[SevenNet-0 (machine-learned potential)] cubic sodium tetraselenoantimonate, +2.4% (001) biaxial strain: energy relative to the unstrained cell = 2.999 meV/atom, mean in-plane stress, positive in tension = 0.733 GPa
[rigid-ion Morse (force field)] ordered ZnSn₀.₅Si₀.₅O₃ (space group No. 146), under biaxial strain of +2.4% in the (0001) plane, other dimensions fixed: energy relative to the unstrained cell = 15.56 meV/atom, mean in-plane stress, positive in tension = 9.519 GPa
[PBE] ordered Cd₀.₈₇₅Zn₀.₁₂₅S₀.₅Te₀.₅ (space group No. 160), uniaxially strained by +2% along [0001]: energy relative to the unstrained cell = 2.268 meV/atom, uniaxial stress, positive in tension = 1.226 GPa
[MACE-MPA-0 (machine-learned potential)] NbW3C4 (space group Imm2), +3% biaxial strain in the (100) plane: energy relative to the unstrained cell = 47.67 meV/atom, mean in-plane stress, positive in tension = 23.23 GPa
[LDA] Bi2Te3 (space group R-3m), -1.6% biaxial strain in the (0001) plane: energy relative to the unstrained cell = 3.778 meV/atom, mean in-plane stress, positive in tension = -1.172 GPa
[PBEsol] scandium orthotantalate (space group No. 36), +1% (001) biaxial strain: energy relative to the unstrained cell = 2.009 meV/atom, mean in-plane stress, positive in tension = 3.022 GPa
[MACE-MPA-0 (machine-learned potential)] Co1 Mn2 Ni1 (space group No. 123), sheared by +3.6% between the [100] and [001] axes: energy relative to the unstrained cell = 6.326 meV/atom, shear stress = 4.587 GPa
[EAM (force field)] Cu3 Ni1 Pt1 (space group No. 160), under biaxial strain of +3% in the (0001) plane, other dimensions fixed: energy relative to the unstrained cell = 19.98 meV/atom, mean in-plane stress, positive in tension = 8.056 GPa